Simulation summary

Rb3AuBr2 (space group I4/mmm, no. 139), Na replacing Rb (NaRb) (next to 4 Au and 2 Br), 1-in-15 replacement by GGA-PBEsol -> energy of substitution 0.5 eV
Ge6SSe3Te2 (space group P1, no. 1), As replacing Te (AsTe) (site 2 of 2), 1-in-8 replacement by GGA-PBEsol -> energy of substitution 0.5 eV
stannite-type Cu2ZnGeS4, Ga replacing Ge (GaGe), 1-in-5 replacement by optB88-vdW (remark: doubtful: it includes the strain energy of another functional's geometry) -> energy of substitution -0.9 eV
La4AgZn3 (space group P4/mmm, no. 123), Pd replacing Ag (PdAg), 1-in-4 replacement by PET-MAD-S 1.6 (machine-learned potential) -> energy of substitution -0.9 eV
Ba2CuGa3Al4 (space group C222), Si substituting for Ga (5-fold site), 1 in 9 by r2SCAN meta-GGA -> energy of substitution 0.3 eV
ordered BeSe0.25Te0.75 (space group P-4m2, no. 115), S replacing Te (STe) (site 1 of 2), 1-in-24 replacement by MS1 (remark: doubtful: it includes the strain energy of another functional's geometry) -> energy of substitution -1.0 eV
thortveitite-type Y2Si2O7, Cd replacing Si (CdSi), 1-in-6 replacement by r2SCAN meta-GGA -> energy of substitution 11.1 eV
tetragonal perovskite SrHfO3, Rb replacing Sr (RbSr), 1-in-8 replacement by DFT-LDA (remark: doubtful: it includes the strain energy of another functional's geometry) -> energy of substitution 4.8 eV